Computed values

We ran r2SCAN on the (100) surface of BaCa3Zn2 (P4mm) (ending in half a plane of Ca2Zn over BaCaZn) and found that its surface energy γ is 0.68 J m-2. When AuGaI3Br (P1) is calculated with r²SCAN+rVV10, the E_exf is 12.9 meV/Å^2, the energy of exfoliation is 91 meV per atom, the ΔV_vac across the monolayer is 0.60 eV, the layer thickness d (between outermost atomic centres) is 3.92 angstrom and the interlayer distance in the bulk crystal is 5.31 angstrom.